Calculated properties

Task: estimate the MACE-MPA-0 (machine-learned potential) result for tetragonal Sc4AgZn in P4/mmm.
Answer: bulk elastic modulus 53 GPa

Q: What does PET-OMAD-S (machine-learned potential) give for orthorhombic ordered Hg0.25Zn0.25Cd0.5Te in Pmm2?
A: The bulk elastic modulus is 42 GPa.

Q: What does PET-MAD-S 1.6 (machine-learned potential) give for rhombohedral SrCaNCl in R-3m?
A: The bulk elastic modulus is 55 GPa.

Q: What does PET-OMAD-S (machine-learned potential) give for TiZnIr2 in P4/mmm?
A: The bulk elastic modulus is 230 GPa.

Q: What does DFT-PBEsol give for monoclinic ScAsO4 in P2/c?
A: The bulk elastic modulus is 181 GPa.

Q: What does SevenNet-l3i5 (machine-learned potential) give for LaPdHgGa2 in I-4m2?
A: The bulk elastic modulus is 82 GPa.

Q: What does rev-vdW-DF2 give for HfSnS2Se2 in P-3m1?
A: The bulk elastic modulus is 35 GPa.

Task: estimate the PET-OMAD-S (machine-learned potential) result for rhombohedral NbTa2C2 in R-3m.
Answer: bulk elastic modulus 242 GPa

Q: What does PET-MAD-S 1.6 (machine-learned potential) give for trigonal Cs3H2F in P-3m1?
A: The bulk elastic modulus is 13 GPa.

Q: What does hybrid DFT (HSE06) give for tetragonal Zr4CdGa in I422?
A: The bulk elastic modulus is 104 GPa.

Task: estimate the MACE-MPA-0 (machine-learned potential) result for Rh2NiAl in P4/mmm.
Answer: bulk elastic modulus 203 GPa

Q: What does PET-OMAD-S (machine-learned potential) give for cubic Mo2WAl in Fm-3m?
A: The bulk elastic modulus is 224 GPa.

Task: estimate the PET-MAD-S 1.6 (machine-learned potential) result for rhombohedral Rb3Ag3Sb2 in R-3m.
Answer: bulk elastic modulus 18 GPa

Q: What does PET-OMat-S (machine-learned potential) give for cubic CsNa2Bi in Fm-3m?
A: The bulk elastic modulus is 15 GPa.

Q: What does DFT-PBEsol give for In2Ga2S5Se in C2?
A: The bulk elastic modulus is 81 GPa.

Task: estimate the PET-OMat-S (machine-learned potential) result for LiYTe2 in P4/mmm.
Answer: bulk elastic modulus 43 GPa

Task: estimate the DFT-PBEsol result for rhombohedral LiAgPb2Cl6 in R3.
Answer: bulk elastic modulus 26 GPa

Q: What does hybrid DFT (HSE06) give for Pt4Al3GaGe4 in P-43m?
A: The bulk elastic modulus is 139 GPa.

Task: estimate the DFT-PBEsol result for cubic RuIr3Ga4 in Im-3m.
Answer: bulk elastic modulus 245 GPa

Task: estimate the DFT-PBEsol result for tetragonal BaMn2NAs in I4mm.
Answer: bulk elastic modulus 99 GPa

Task: estimate the DFT (LDA) result for cubic TiTaNbAl in F-43m.
Answer: bulk elastic modulus 170 GPa

Q: What does PET-OMat-S (machine-learned potential) give for orthorhombic NbVCu8 in Cmmm?
A: The bulk elastic modulus is 147 GPa.

Task: estimate the PET-OMAD-S (machine-learned potential) result for trigonal SnGeSi4 in P3m1.
Answer: bulk elastic modulus 72 GPa

Q: What does MACE-MPA-0 (machine-learned potential) give for trigonal ordered In1.5Al1.5NAs2 in P3m1?
A: The bulk elastic modulus is 76 GPa.